Calculated properties

perovskite rubidium copper trifluoride (I4/mcm) was studied in r2SCAN meta-GGA, where its maximum local magnetic moment equals 0.72 μB, its μ$_{0M}$ equals 0.00 T and its energy of the lowest non-ferromagnetic order relative to the ferromagnetic state equals -59 meV per magnetic atom. Within r2SCAN+rVV10, Mg$_{3}$MnO$_{4}$ (Pmmn) is found to have a maximum local magnetic moment of 4.03 μB, a μ$_{0M}$ of 0.00 T and an energy of the lowest non-ferromagnetic order relative to the ferromagnetic state of -34.3 meV per magnetic atom. Cs$_{2}$CoAl$_{2}$O$_{5}$ (R$\bar{3}$m) was studied in r2SCAN+U, where its maximum local magnetic moment equals 2.30 μB, its μ$_{0M}$ equals 0.00 T and its energy of the lowest non-ferromagnetic order relative to the ferromagnetic state equals -1 meV per magnetic atom. Within r2SCAN+U, NaMnWBr$_{6}$ (P312) (remark: the magnetic order is undecided) is found to have a maximum local magnetic moment of 4.53 μB, a μ$_{0M}$ of 0.09 T and an energy of the lowest non-ferromagnetic order relative to the ferromagnetic state of -60 meV per magnetic atom. Ce$_{3}$U$_{2}$O$_{8}$N$_{2}$ (C2/m) was studied in r2SCAN+U (remark: the magnetic order is undecided), where its maximum local magnetic moment equals 0.85 μB and its magnitude of the spin polarisation P at the Fermi energy equals 100 %. EuCdPH (R$\bar{3}$m) was studied in r2SCAN meta-GGA, where its maximum local magnetic moment equals 6.63 μB, its μ$_{0M}$ equals 1.00 T, its magnitude of the spin polarisation P at the Fermi energy equals 100 % and its energy of the lowest non-ferromagnetic order relative to the ferromagnetic state equals 5 meV per magnetic atom. In experiments on MoF3 (R-3c), the ordered moment is 3 μB (distorted ReO3 type, for Mo). MoF3 (R-3c) was studied in HSE06 hybrid DFT, where its maximum local magnetic moment equals 1.71 μB and its μ$_{0M}$ equals 0.00 T. Within r2SCAN meta-GGA, CuMnCrO$_{4}$ (Imma) is found to have a maximum local magnetic moment of 2.69 μB, a μ$_{0M}$ of 0.00 T and an energy of the lowest non-ferromagnetic order relative to the ferromagnetic state of -4 meV per magnetic atom. Within r2SCAN+U+rVV10, MnScTiO$_{4}$ (C2/c) is found to have a maximum local magnetic moment of 4.05 μB, a μ$_{0M}$ of 0.00 T and an energy of the lowest non-ferromagnetic order relative to the ferromagnetic state of -19 meV per magnetic atom. Bi$_{2}$VO$_{5}$ (I4mm) was studied in r2SCAN+U, where its maximum local magnetic moment equals 0.70 μB, its μ$_{0M}$ equals 0.00 T and its energy of the lowest non-ferromagnetic order relative to the ferromagnetic state equals -23 meV per magnetic atom. Within DFT (PBEsol), Li$_{2}$Fe$_{3}$Ni$_{9}$P$_{7}$ (P$\bar{6}$) (remark: the magnetic order is undecided) is found to have a maximum local magnetic moment of 1.44 μB, a μ$_{0M}$ of 0.00 T, a magnitude of the spin polarisation P at the Fermi energy of 0.0 % and an energy of the lowest non-ferromagnetic order relative to the ferromagnetic state of -4 meV per magnetic atom. Within DFT (PBE), Co$_{4}$PrB$_{3}$ (P4/nbm) (remark: 4f moments left out) is found to have a maximum local magnetic moment of 0.57 μB, a μ$_{0M}$ of 0.00 T, a magnitude of the spin polarisation P at the Fermi energy of 0.0 % and an energy of the lowest non-ferromagnetic order relative to the ferromagnetic state of -2 meV per magnetic atom. LiMnSe2 (P-6m2) was studied in DFT (PBE), where its maximum local magnetic moment equals 3.83 μB, its μ$_{0M}$ equals 0.55 T, its magnitude of the spin polarisation P at the Fermi energy equals 60 % and its energy of the lowest non-ferromagnetic order relative to the ferromagnetic state equals 5 meV per magnetic atom. NiMnCr$_{2}$O$_{6}$ (R3) was studied in r2SCAN+U, where its maximum local magnetic moment equals 2.81 μB, its μ$_{0M}$ equals 0.85 T and its energy of the lowest non-ferromagnetic order relative to the ferromagnetic state equals -39 meV per magnetic atom. Within r2SCAN+U, CsFeF$_{4}$ (P$\bar{6}$2m) is found to have a maximum local magnetic moment of 4.01 μB, a μ$_{0M}$ of 0.00 T and an energy of the lowest non-ferromagnetic order relative to the ferromagnetic state of -73 meV per magnetic atom. Sr3CrIr2O9 (P4/mmm) was studied in r2SCAN meta-GGA (remark: the magnetic order is undecided), where its maximum local magnetic moment equals 2.02 μB, its μ$_{0M}$ equals 0.00 T, its magnitude of the spin polarisation P at the Fermi energy equals 89 % and its energy of the lowest non-ferromagnetic order relative to the ferromagnetic state equals -19 meV per magnetic atom. Within r2SCAN+rVV10, AgFeS2 (Pmc21) is found to have a maximum local magnetic moment of 3.36 μB, a μ$_{0M}$ of 0.00 T and an energy of the lowest non-ferromagnetic order relative to the ferromagnetic state of -501.2 meV per magnetic atom. Ag$_{2}$MnCl$_{4}$ (Fd$\bar{3}$m) was studied in r2SCAN+U+rVV10, where its maximum local magnetic moment equals 4.34 μB, its μ$_{0M}$ equals 0.00 T and its energy of the lowest non-ferromagnetic order relative to the ferromagnetic state equals -2.4 meV per magnetic atom. Within r2SCAN meta-GGA, PbRuO$_{3}$ (Imma) is found to have a maximum local magnetic moment of 1.09 μB, a μ$_{0M}$ of 0.37 T, a magnitude of the spin polarisation P at the Fermi energy of 83 % and an energy of the lowest non-ferromagnetic order relative to the ferromagnetic state of 30 meV per magnetic atom. Within r2SCAN meta-GGA, K7Mn2O6Br3 (Cm) is found to have a maximum local magnetic moment of 2.40 μB, a μ$_{0M}$ of 0.00 T and an energy of the lowest non-ferromagnetic order relative to the ferromagnetic state of -166.8 meV per magnetic atom. Cs$_{2}$MnI$_{4}$ (Pnma) was studied in r2SCAN+U+rVV10, where its maximum local magnetic moment equals 4.48 μB, its μ$_{0M}$ equals 0.00 T and its energy of the lowest non-ferromagnetic order relative to the ferromagnetic state equals -1 meV per magnetic atom. Within r2SCAN meta-GGA, ReFeSi (Cmcm) is found to have a maximum local magnetic moment of 1.41 μB, a μ$_{0M}$ of 0.00 T, a magnitude of the spin polarisation P at the Fermi energy of 0.0 % and an energy of the lowest non-ferromagnetic order relative to the ferromagnetic state of -26 meV per magnetic atom. Within DFT (PBE), Cs5MnOS3 (P-1) is found to have a maximum local magnetic moment of 2.78 μB, a μ$_{0M}$ of 0.00 T and an energy of the lowest non-ferromagnetic order relative to the ferromagnetic state of -1.7 meV per magnetic atom. VMnFe3Al3 (P4/nmm) was studied in r2SCAN meta-GGA (remark: the magnetic order is undecided), where its maximum local magnetic moment equals 2.76 μB, its μ$_{0M}$ equals 0.32 T, its magnitude of the spin polarisation P at the Fermi energy equals 35 % and its energy of the lowest non-ferromagnetic order relative to the ferromagnetic state equals 1 meV per magnetic atom. CrMoO$_{4}$ (Cm) was studied in r2SCAN+U, where its maximum local magnetic moment equals 2.43 μB, its μ$_{0M}$ equals 0.73 T and its energy of the lowest non-ferromagnetic order relative to the ferromagnetic state equals 14 meV per magnetic atom. TmFe4Ge2 (P4_2/mnm, #136) was studied in r2SCAN meta-GGA (remark: 4f moments left out), where its maximum local magnetic moment equals 2.67 μB, its μ$_{0M}$ equals 1.10 T, its magnitude of the spin polarisation P at the Fermi energy equals 33 % and its energy of the lowest non-ferromagnetic order relative to the ferromagnetic state equals 38 meV per magnetic atom. Rb$_{2}$LiMoCl$_{6}$ (P$\bar{6}$m2) was studied in r2SCAN meta-GGA, where its maximum local magnetic moment equals 1.71 μB and its μ$_{0M}$ equals 0.00 T. LaYCo$_{4}$ (R3m) was studied in r2SCAN meta-GGA, where its maximum local magnetic moment equals 1.67 μB, its μ$_{0M}$ equals 0.00 T, its magnitude of the spin polarisation P at the Fermi energy equals 0.0 % and its energy of the lowest non-ferromagnetic order relative to the ferromagnetic state equals -12 meV per magnetic atom. FeRhSi (Pnma) was studied in r2SCAN meta-GGA, where its maximum local magnetic moment equals 2.98 μB, its μ$_{0M}$ equals 0.00 T, its magnitude of the spin polarisation P at the Fermi energy equals 0.0 % and its energy of the lowest non-ferromagnetic order relative to the ferromagnetic state equals -1 meV per magnetic atom. Li$_{2}$NiFe$_{3}$F$_{12}$ (Cmm2) was studied in r2SCAN+U (remark: the magnetic order is undecided), where its maximum local magnetic moment equals 4.09 μB, its μ$_{0M}$ equals 0.00 T and its energy of the lowest non-ferromagnetic order relative to the ferromagnetic state equals -35 meV per magnetic atom. Pr3Ru3I (R-3m) was studied in r2SCAN meta-GGA (remark: 4f moments left out; the magnetic order is undecided), where its maximum local magnetic moment equals 0.64 μB, its μ$_{0M}$ equals 0.14 T, its magnitude of the spin polarisation P at the Fermi energy equals 3 % and its energy of the lowest non-ferromagnetic order relative to the ferromagnetic state equals 0.0 meV per magnetic atom. CaFe$_{7}$O$_{12}$ (Immm) was studied in r2SCAN+U (remark: the magnetic order is undecided), where its maximum local magnetic moment equals 3.93 μB, its μ$_{0M}$ equals 0.00 T and its energy of the lowest non-ferromagnetic order relative to the ferromagnetic state equals -163 meV per magnetic atom.